DFT (r2SCAN) gives niobium(V) oxide (C2/m, No. 12) (-0.8% [100] uniaxial strain) an energy difference ΔE with respect to the unstrained lattice of 0.127 meV per atom and a uniaxial stress σ (positive in tension) of -0.297 GPa. HSE06+D3(BJ) gives As5P3 (P3m1, No. 156) (+3% [11-20] uniaxial strain) a V/N of 21.3 Å³/atom. DFT (PBEsol) predicts that MnRuAs4 (P2/m) has a bulk modulus B0 of 154 GPa. r2SCAN+D3(BJ) gives In4Te2SeS (R3m, No. 160) a lowest optical phonon frequency at Γ (imaginary shown as negative) of 18.64 cm-1.